Computed values

r²SCAN ΔSCF on r²SCAN+rVV10 geometries gives a Hf atom (in C6H17HfN2O2; bonded to 2 N and 2 O, and to 2 O of the surface) of the adsorbed product of the step O-Hf(NEtMe)3* + H2O2 → O-Hf(NEtMe)2(OOH)* + HNEtMe (earlier: Hf(NEtMe)4 binds at O-H and loses NEtMe as HNEtMe) on α-cristobalite SiO2(101) slab with single (Q3) silanols at a coverage of 4.9 nm⁻² (at a coverage of 0.61/nm²) (remark: not checked against measurements; the product may have lower forms; less sure for a transition metal in a compound) a Hf 4f7/2 core-level shift (CLS) referenced to Hf coordinated by 4 N in the free Hf(NEtMe)4 molecule of 1.08 eV, an initial-state part of the Hf 4f7/2 shift (relative to Hf bonded to 4 N in gaseous Hf(NEtMe)4) of 1.33 eV and a final-state (screening) part of the Hf 4f7/2 shift (relative to Hf bonded to 4 N in gaseous Hf(NEtMe)4) of -0.25 eV.